Simulation summary

| Formula | Space group | System | Functional | Remark | Result |
|---|---|---|---|---|---|
| cubic Ti3Sb | - | -2.4% biaxial strain in the (001) plane | DFT-PBEsol | - | density of electronic states g(E) within roughly 0.2 eV on either side of the Fermi level 1.613 states/eV per atom; total energy per atom referenced to zero strain 18.74 meV/atom; ⟨σ_∥⟩ (tension positive) -6.805 GPa |
| Mg2HfPb | P4/mmm | +6.75% shear strain between [100] and [001] | WC | - | density of electronic states g(E) within roughly 0.2 eV on either side of the Fermi level 0.479 states/eV per atom; mean carrier speed at the Fermi energy 5.689 10⁵ m/s |
| Mo1 Pb2 Ti3 | Cmmm | - | WC | - | density of electronic states g(E) within roughly 0.2 eV on either side of the Fermi level 0.808 states/eV per atom |
| Mn2IrRu2PtAl2 | P-4m2 | - | PBEsol+SOC | - | density of electronic states g(E) within roughly 0.2 eV on either side of the Fermi level 0.657 states/eV per atom; highest spin magnetic moment among all atomic sites 3.163 μB; maximum absolute m_orb over all atomic sites 0.063 μB |
| C15 TiCo2 | Fd-3m | - | DFT-HSE06 | - | density of electronic states g(E) within roughly 0.2 eV on either side of the Fermi level 0.877 states/eV per atom |
| Co1 Pd2 | Immm | +0.75% biaxial strain in the (001) plane | DFT-PBEsol | - | density of electronic states g(E) within roughly 0.2 eV on either side of the Fermi level 0.961 states/eV per atom; mean carrier speed at the Fermi energy 3.269 10⁵ m/s; spin polarization near the Fermi level -71.59 %; highest spin magnetic moment among all atomic sites 2.023 μB; MAE per atom (> 0 for easy axis) 0.031 meV/atom; magnetocrystalline anisotropy constant K (K > 0 for an easy axis) 0.370 MJ/m³ |
| In1 Pt2 | P63/mmc | -2% biaxial strain in the (0001) plane | DFT-r2SCAN | - | density of electronic states g(E) within roughly 0.2 eV on either side of the Fermi level 0.237 states/eV per atom; total energy per atom referenced to zero strain 18.53 meV/atom; ⟨σ_∥⟩ (tension positive) -9.078 GPa |
| In1 Mg1 Sb1 | R3m | -2.4% biaxial strain in the (0001) plane | DFT-PBEsol | - | density of electronic states g(E) within roughly 0.2 eV on either side of the Fermi level 0.334 states/eV per atom; total energy per atom referenced to zero strain 5.188 meV/atom; ⟨σ_∥⟩ (tension positive) -1.379 GPa |
| Al4 Ni5 Ta1 | P4/mmm | - | DFT-r2SCAN | - | density of electronic states g(E) within roughly 0.2 eV on either side of the Fermi level 0.543 states/eV per atom |
| Si1 W2 | P-31m | -1% biaxial strain in the (0001) plane | DFT-r2SCAN | - | density of electronic states g(E) within roughly 0.2 eV on either side of the Fermi level 0.391 states/eV per atom; total energy per atom referenced to zero strain 2.171 meV/atom; ⟨σ_∥⟩ (tension positive) -1.709 GPa |
| Pt3 Rh2 | R-3m | - | SCAN | - | density of electronic states g(E) within roughly 0.2 eV on either side of the Fermi level 1.547 states/eV per atom |
| As1 Au2 Ba2 Bi1 Pt2 Sb2 | Pm | - | DFT-PBEsol | - | density of electronic states g(E) within roughly 0.2 eV on either side of the Fermi level 0.340 states/eV per atom |
| MoPd4 | I4/m | +3% biaxial strain in the (001) plane, other dimensions held | DFT-r2SCAN | - | density of electronic states g(E) within roughly 0.2 eV on either side of the Fermi level 0.828 states/eV per atom; total energy per atom referenced to zero strain 34.52 meV/atom; ⟨σ_∥⟩ (tension positive) 11.45 GPa |
| Nb2 Se3 | P21/m | +3.6% biaxial strain in the (100) plane, other dimensions held | DFT-r2SCAN | - | density of electronic states g(E) within roughly 0.2 eV on either side of the Fermi level 0.517 states/eV per atom; total energy per atom referenced to zero strain 27.27 meV/atom; ⟨σ_∥⟩ (tension positive) 5.304 GPa |
| Rh2RuAl4 | R3m | - | DFT-r2SCAN | doubtful: the average over energy may be far from the value at the Fermi level itself, and can even change the other way | density of electronic states g(E) within roughly 0.2 eV on either side of the Fermi level 0.600 states/eV per atom |
| La6CoSn2 | P-62m | - | DFT (LDA) | - | density of electronic states g(E) within roughly 0.2 eV on either side of the Fermi level 1.343 states/eV per atom |
| C1 Cd1 Mn1 Sc2 | P4/mmm | on the lattice of Sc2MnAuC | DFT-PBEsol | doubtful | density of electronic states g(E) within roughly 0.2 eV on either side of the Fermi level 0.652 states/eV per atom; highest spin magnetic moment among all atomic sites 0.000 μB |
| Mo2 Se3 Te3 Ti1 | P3m1 | on the lattice of Zr2TiSe3Te3 | rev-vdW-DF2 | - | density of electronic states g(E) within roughly 0.2 eV on either side of the Fermi level 0.637 states/eV per atom |
| Cr1 Sn2 | P6222 | +1.5% biaxial strain in the (0001) plane | v2-sregTM | - | density of electronic states g(E) within roughly 0.2 eV on either side of the Fermi level 0.633 states/eV per atom; spin polarization near the Fermi level 0.93 %; highest spin magnetic moment among all atomic sites 2.984 μB |
| A15 Nb3In | - | +1% biaxial strain in the (001) plane | SCAN | - | density of electronic states g(E) within roughly 0.2 eV on either side of the Fermi level 1.448 states/eV per atom |
| Ag2 Al1 Ba1 | Cmcm | - | BEEF-vdW | - | density of electronic states g(E) within roughly 0.2 eV on either side of the Fermi level 0.698 states/eV per atom |
| Cd3PtGa3Ge2 | P-62m | at 9 GPa | LAK | doubtful | density of electronic states g(E) within roughly 0.2 eV on either side of the Fermi level 0.310 states/eV per atom |
| O6 Sr2 Ta1 Zr1 | Fm-3m | -0.5% uniaxial strain along [110] | HSE12s | - | density of electronic states g(E) within roughly 0.2 eV on either side of the Fermi level 0.182 states/eV per atom |
| Cd3SnTe4 | Pm-3m | - | rSCAN | - | density of electronic states g(E) within roughly 0.2 eV on either side of the Fermi level 0.176 states/eV per atom |